Simulation summary

r²SCAN+rVV10 predicts that a film of GaP (110) (F$\bar{4}$3m) on BiI$_{3}$ (01$\bar{1}$2) (R$\bar{3}$), fit 3 has a work of separation of 0.306 J m⁻², a d$_{min}$ (film–substrate) of 2.46 Å and an interfacial dipole shift of 0.236 eV. r²SCAN+rVV10 gives a film of TbAs (100) (Fm$\bar{3}$m) on Bi$_{2}$Al$_{4}$O$_{9}$ (100) (Pbam) a d$_{min}$ (film–substrate) of 3.21 Å and an interfacial dipole shift of -0.0785 eV. r²SCAN+rVV10 with HSE06 band edges gives P212121 KAs(001) on F-43m GaAs(110) a valence band offset of KAs with respect to GaAs of 1.03 eV and a conduction band offset of KAs with respect to GaAs of 1.07 eV. r²SCAN+rVV10 gives P21/m ZrSe3(001) on I4/mmm Bi2O2Se(103) a work of separation of 0.342 J m⁻², a d$_{min}$ (film–substrate) of 3.22 Å and an interfacial dipole shift of -0.169 eV. r²SCAN with HSE06 band edges gives Ir3Mg on amorphous ZrO2 (remark: a learned potential made the glass; doubtful) an E$_{F}$ − E$_{v}$ at the interface of 3.78 eV. r²SCAN+rVV10 gives a film of InAs (110) (F$\bar{4}$3m) on BeO (11$\bar{2}$0) (P6$_{3}$mc) a work of separation of 0.222 J m⁻², a d$_{min}$ (film–substrate) of 2.78 Å and an interfacial dipole shift of -0.0397 eV. HSE06 + SOC gives the junction between InAs$_{0.6875}$P$_{0.3125}$ and In$_{0.125}$Ga$_{0.875}$As$_{0.25}$Sb$_{0.75}$ on a (001) InP substrate a conduction band offset of In$_{0.125}$Ga$_{0.875}$As$_{0.25}$Sb$_{0.75}$ with respect to InAs$_{0.6875}$P$_{0.3125}$ of 0.538 eV, a valence band offset of InAs$_{0.6875}$P$_{0.3125}$ with respect to In$_{0.125}$Ga$_{0.875}$As$_{0.25}$Sb$_{0.75}$ of -0.709 eV, a calculated energy gap of InAs$_{0.6875}$P$_{0.3125}$ of 0.631 eV and a calculated energy gap of In$_{0.125}$Ga$_{0.875}$As$_{0.25}$Sb$_{0.75}$ of 0.460 eV. r²SCAN+rVV10 gives a film of FeCo (110) (Pm$\bar{3}$m) on SiGe (110) (F$\bar{4}$3m) a d$_{min}$ (film–substrate) of 2.25 Å and an interfacial dipole shift of 0.381 eV. r²SCAN+rVV10 with HSE06 band edges predicts that the AlGaN$_{2}$ (110) (Pmc2$_{1}$) [wurtzite (10-10)]/Ba$_{3}$P$_{4}$ (010) (Fdd2) interface has a valence band offset of AlGaN$_{2}$ with respect to Ba$_{3}$P$_{4}$ of -1.34 eV and a conduction band offset of AlGaN$_{2}$ with respect to Ba$_{3}$P$_{4}$ of 1.98 eV. r²SCAN+rVV10 with HSE06 band edges predicts that the ZnTe (110) (F$\bar{4}$3m)/CdSnAs$_{2}$ (110) (I$\bar{4}$2d) interface has a valence band offset of ZnTe with respect to CdSnAs$_{2}$ of -0.197 eV. r²SCAN+rVV10 predicts that P63/mmc MoSe2(0001) on Fm-3m PbSe(111) has a work of separation of 0.272 J m⁻², a d$_{min}$ (film–substrate) of 3.31 Å and an interfacial dipole shift of 0.172 eV. r²SCAN+rVV10 predicts that a film of Al (111) (Fm$\bar{3}$m) on NiMnSb (111) (F$\bar{4}$3m), fit 2 has a work of separation of 2.49 J m⁻², a d$_{min}$ (film–substrate) of 2.48 Å and a work function of Al minus that of NiMnSb of 0.275 eV. r²SCAN with hybrid band edges predicts that amorphous Si0.7Hf0.3O2 on 4H-SiC (remark: a learned potential made the glass; this method failed a lab check: barrier for electrons) has an electron tunneling barrier of 2.14 eV. r²SCAN+rVV10 with HSE06 band edges gives Pt (100) (Fm$\bar{3}$m) on top of AlNbO$_{4}$ (001) (C2/m) (remark: this method failed a lab check: a barrier's change between two metals on one substrate) an E$_{c}$ − E$_{F}$ at the interface of 1.12 eV and an E$_{F}$ − E$_{v}$ at the interface of 3.99 eV. r²SCAN+rVV10 gives a film of PrMg (100) (Pm$\bar{3}$m) on PdHg (111) (P4/mmm) a work of separation of 3.07 J m⁻², a d$_{min}$ (film–substrate) of 2.71 Å and a work function of PrMg minus that of PdHg of -1.99 eV. r²SCAN+rVV10 with HSE06 band edges predicts that Ia-3 Sc2O3(100) on Fm-3m MgO(100) has a valence band offset of Sc$_{2}$O$_{3}$ with respect to MgO of 0.0170 eV and a conduction band offset of Sc$_{2}$O$_{3}$ with respect to MgO of -0.990 eV. r²SCAN+rVV10 gives a film of Ag (111) (Fm$\bar{3}$m) on SrZnO$_{2}$ (001) (Pnma) (remark: this method failed a lab check: work of separation) a work of separation of 1.09 J m⁻². r²SCAN+rVV10 with HSE06 band edges predicts that the BaTiO$_{3}$ (010) (Amm2)/Si$_{3}$N$_{4}$ (10$\bar{1}$0) (P6$_{3}$/m) interface has a valence band offset of BaTiO$_{3}$ with respect to Si$_{3}$N$_{4}$ of -0.790 eV and a conduction band offset of BaTiO$_{3}$ with respect to Si$_{3}$N$_{4}$ of -3.07 eV. r²SCAN+rVV10 gives P3121 IrGe4(0001) on P-3m1 Ge2Sb2Te5(0001) a d$_{min}$ (film–substrate) of 2.63 Å and an interfacial dipole shift of -0.112 eV. r²SCAN+rVV10 gives a film of ZrPtGe (001) (Pnma) on NbP (101) (I4$_{1}$md) a work of separation of 3.19 J m⁻², a d$_{min}$ (film–substrate) of 2.33 Å and a work function of ZrPtGe minus that of NbP of 0.00179 eV. r²SCAN+rVV10 gives a film of MoTe$_{2}$ (001) (P2$_{1}$/m) on LaOBr (001) (P4/nmm) (remark: this method failed a lab check: work of separation) a work of separation of 0.212 J m⁻². r²SCAN with hybrid band edges predicts that amorphous La$_{0.8}$B$_{0.2}$O$_{1.5}$ on a 4H-SiC substrate (remark: a learned potential made the glass) has a hole tunneling barrier of 1.93 eV. r²SCAN+rVV10 predicts that P42/nmc ZrO2(101) on P-6m2 GaSe(0001) has a work of separation of 0.486 J m⁻², a d$_{min}$ (film–substrate) of 3.08 Å and an interfacial dipole shift of 0.606 eV. r²SCAN+rVV10 with HSE06 band edges gives HfN (100) (Fm$\bar{3}$m) on top of LaAsTe (001) (Pnma) (remark: this method failed a lab check: a barrier's change between two metals on one substrate) an E$_{c}$ − E$_{F}$ at the interface of -0.0221 eV and an E$_{F}$ − E$_{v}$ at the interface of 0.477 eV.